Calculated properties

Calculations on Cd substituting for In (site 3 of 3) in In6AlPSb6 (space group P1) (1 in 12) with PET-OMat-S (machine-learned potential) yield a ΔE_sub of 0.4 eV.

Calculations on substitutional tantalum on the titanium site (TaTi) (next to 8 Ga and 4 Ti) in Ti3Ga5 (space group Pmmm, #47) (on 1 of 12 sublattice sites) with r²SCAN yield a ΔE_sub of 0.6 eV.